Simulation summary

* MgSc5Se6 (space group No. 12): PET-OMat-S (machine-learned potential) lowest optical-branch frequency at the BZ center (negative for an imaginary mode) 19.93 cm⁻¹
* UReO6 (space group No. 123): GAM cell volume per atom 15.9 Å^3/atom
* TiNbMo (space group No. 156), (11-20) facet, 4.5-Å-thick slab: DFT (r2SCAN) electronic density of states near the Fermi level (within about 0.2 eV) 1.436 states/eV per atom
* Ge9Si2C (space group No. 156), neutral germanium monovacancy (site 7 of 9), 48 atoms per supercell, pure elements as reference: DFT-PBEsol E_f 1.79 eV
* LaAu3Al3, (100) film, about 9 Å thick (on the ordered crystal's own axes), with Tl for the outermost Al: hybrid DFT (HSE06) electronic density of states near the Fermi level (within about 0.2 eV) 0.470 states/eV per atom
* Nb8Mn (space group No. 139): r2SCAN-L electronic density of states near the Fermi level (within about 0.2 eV) 1.206 states/eV per atom
* Pt2Si3 (space group No. 194), silicon-site titanium (4-fold site), 1 out of 18: DFT (LDA) electronic density of states near the Fermi level (within about 0.4 eV) 0.313 states/eV per atom
* cubic perovskite CsCdCl3, neutral cesium monovacancy, supercell size: 40 atoms: PBE0 (remark: doubtful) total spin magnetic moment of the cell 1 Bohr magnetons
* In3Ga2Al3As8 (space group No. 8), aluminum-site tin (site 1 of 3), 1 out of 9: r2SCAN+D3(BJ) (remark: doubtful) substitution energy 1.79 eV
* wolframite-type GaTaO4 (space group P2/c), Pt substituting for Ga, 1 in 4: DFT-PBEsol substitution energy 4.95 eV
* Cr2AlC (space group R-3m), (11-20) surface, 7.0 Å film: DFT (LDA) net magnetization 0.75 Bohr magnetons per atom
* LiCo6Ge6 (space group No. 162), germanium-site gallium (site 3 of 3), 1 out of 18: DFT (r2SCAN) electronic density of states near the Fermi level (within about 0.4 eV) 0.744 states/eV per atom
* Ir5Pt (space group No. 65), (1 0 0) facet, 5.8-Å-thick slab: DFT (r2SCAN) surface formation energy 2.93 J/m2
* CaMnIrGe2 (space group No. 119), (1 0 0) facet, 4.0-Å-thick slab: PET-OMat-S (machine-learned potential) surface formation energy 1.13 J/m2
* Ge3Si (space group No. 25), (0 1 0) facet, d_slab = 6.5 Å, hydrogen termination: DFT (r2SCAN) electron affinity 3.52 eV
* Fe6Co2N (space group I4/mmm), (101) surface, 16.5 Å film: hybrid DFT (HSE06) net magnetization 2.40 Bohr magnetons per atom